Simulation summary

TiTa₂AgZnSn₂Ge [P4bm] / DFT (r2SCAN) (remark: the magnetic order is undecided) / net moment: 0.07 μB per atom
ZrTiVMn₃ [R3m] / DFT (r2SCAN) / net moment: 0.63 μB per atom
BePN₂ [P2₁/c] / DFT (r2SCAN) / density: 3.12 g/cm³ / cohesive energy: 5.07 eV/atom
Ge₂N [P3̄] / DFT (r2SCAN) / volume: 17.0 Å³ per atom